First-principles data

cubic ordered Mg0.125Zn0.875Se [F-43m, no. 216], gold interstitial (Au_{i}), ordered alloy by HSE06 hybrid DFT => closest gold–selenium distance, charge state +1 2.39 Å, closest gold–zinc distance, charge state 0 2.53 Å
gamma-InSe [R3m], interstitial Au by DD-RSH-CAM => closest gold–selenium distance, charge state +1 2.41 Å, closest gold–indium distance, charge state -1 2.76 Å
α-As2Se3, gold interstitial (Au_{i}) by DD-RSH-CAM => closest gold–selenium distance, charge state +3 2.52 Å, closest gold–selenium distance, charge state +2 2.55 Å, closest gold–arsenic distance, charge state +1 2.45 Å, closest gold–arsenic distance, charge state -1 2.45 Å